Computed values

[r2SCAN+U fit to orders, Monte Carlo] Ac2NiCrO6 (C2/m), transition: Curie: T_C from J_ij fitted to energies of spin configurations = 121 K
[r2SCAN+U fit to orders, Monte Carlo] NaMnCrO₄ (Imma), transition: Curie: T_C from J_ij fitted to energies of spin configurations = 99 K